Simulation summary

Q: What does r2SCAN ΔSCF on r2SCAN+rVV10 geometries give for an In atom (bonded to 4 W of the surface) of reacted InCl3 (split into In (on W) and 3 × Cl (on W)) on clean (110) surface of tungsten (surface coverage 0.88 nm⁻²) (remark: its lab check passed, but had no case like this; its calibration, in a metal, may not carry over; other products may be lower)?
A: The In 3d5/2 core-level binding energy relative to E<sub>F</sub> (calibrated against one experimental peak) is 443.12 eV.